First-principles data

1. alpha-CaF2, O(F) center, -1 charge state, Td symmetry: r2SCAN ⟨d(O–Ca)⟩ over 4 Ca neighbors of the defect O 2.215 Å, total spin magnetic moment 0 μ_B